Computed values

Compound, Symmetry, Functional, Shear sound speed (polycrystalline) [km/s], Elastic Debye temperature θD [K]
ThCa2Te2S2, No. 65, SevenNet-0 (machine-learned potential), 1.824, 192.4